Formula, Space group, System, Functional, Calculated smallest direct gap [eV]
Os2P2NCl, Pc, -, HSE06, 1.237
SnMgO2 (tin magnesium oxide), "P2_1/m, #11", "(010) surface plane, 5.3 Å film", PBEsol, 1.478